Simulation summary

Task: estimate the r2SCAN+rVV10 result for an M-phase (P21/c) HfO₂ (001) film with 6 layers of metal ions and vacuum on both sides (with 4 H2O taken up on each face per 26 Å² cell) (remark: not checked against measurements; some molecules are loosely bound and turn easily; sensitive to the arrangement of H; the k-mesh can miss a band edge).
Answer: ionisation energy (mean of both faces) 6.79 eV, electron affinity (mean of both faces) 2.13 eV and calculated band gap (counting any surface states) 4.7 eV

Task: estimate the HSE06 on r2SCAN+rVV10 geometries result for a free-standing (010) slab of polar orthorhombic (Pca21) Hf₀.₅Zr₀.₅O₂ with 6 cation layers (polar axis c, Hf and Zr in alternate planes, with 1 HF taken up on each face per 27 Å² cell) (remark: this method missed its lab check; sensitive to the arrangement of H; the k-mesh can miss a band edge).
Answer: ionisation energy (from the bulk band edge, mean of both faces) 9.12 eV

Q: What does HSE06 on r2SCAN+rVV10 geometries give for a freestanding (2̄01)-oriented film of θ-phase Al₂O₃ (C2/m, 6 cation layers thick) (indexed on a 11.8 × 2.9 × 5.6 Å cell, bare) (remark: not checked against measurements; the k-mesh can miss a band edge)?
A: The ionisation energy (mean of both faces) is 8.78 eV, the electron affinity (mean of both faces) is 2.59 eV and the calculated band gap (counting any surface states) is 6.2 eV.

Q: What does r2SCAN+rVV10 give for a free-standing (001) film of 6 cation layers cut from antipolar orthorhombic (Pbca) ZrO2 (indexed on a 10.1 × 5.3 × 5.1 Å cell, bare) (remark: not checked against measurements; the k-mesh can miss a band edge)?
A: The ionisation energy (mean of both faces) is 6.97 eV, the electron affinity (mean of both faces) is 3.10 eV and the calculated band gap (counting any surface states) is 3.9 eV.

Task: estimate the one-shot HSE06 on r2SCAN+rVV10 orbitals and geometries result for a free-standing (101) slab of tetragonal (P42/nmc) Hf₀.₅Zr₀.₅O₂ with 6 cation layers (indexed on a 3.6 × 3.6 × 5.2 Å cell, Hf and Zr in alternate planes, bare, doped with 1 Si for Hf per 45 Å² cell, dopants in the middle layers) (remark: not checked against measurements; the k-mesh can miss a band edge).
Answer: ionisation energy (face with the higher vacuum level) 7.93 eV, ionisation energy (face with the lower vacuum level) 7.83 eV, electron affinity (face with the higher vacuum level) 2.59 eV, electron affinity (face with the lower vacuum level) 2.49 eV and calculated band gap (counting any surface states) 5.3 eV

Q: What does r2SCAN+rVV10 give for a free-standing fluorite-type CeO₂ (Fm-3m) nanosheet with (110) faces and 8 cation layers (with 2 HF taken up on each face per 42 Å² cell) (remark: not checked against measurements; sensitive to the arrangement of H; the k-mesh can miss a band edge)?
A: The ionisation energy (face with the higher vacuum level) is 8.58 eV, the ionisation energy (face with the lower vacuum level) is 6.68 eV, the electron affinity (face with the higher vacuum level) is 6.50 eV, the electron affinity (face with the lower vacuum level) is 4.60 eV and the calculated band gap (counting any surface states) is 2.1 eV.

Q: What does one-shot HSE06 on r2SCAN+rVV10 orbitals and geometries give for a freestanding (111)-oriented brookite (Pbca) TiO₂ film 5 cation layers thick (indexed on a 9.2 × 5.4 × 5.1 Å cell, bare) (remark: not checked against measurements; the k-mesh can miss a band edge)?
A: The ionisation energy (mean of both faces) is 8.30 eV.

Q: What does r2SCAN+rVV10 give for a free-standing (01-12) film of 6 cation layers cut from α (corundum, R-3c) Ga2O3 (indexed on a 5.0 × 5.0 × 13.4 Å cell, bare) (remark: not checked against measurements; the k-mesh can miss a band edge)?
A: The ionisation energy (mean of both faces) is 6.92 eV, the electron affinity (mean of both faces) is 4.09 eV and the calculated band gap (counting any surface states) is 2.8 eV.

Q: What does one-shot HSE06 on r2SCAN+rVV10 orbitals and geometries give for free-standing SnO₂ in the rutile structure (P42/mnm, (110) slab, thickness = 4 cation layers) (bare) (remark: this method missed its lab check; the k-mesh can miss a band edge)?
A: The ionisation energy (from the bulk band edge, mean of both faces) is 9.19 eV.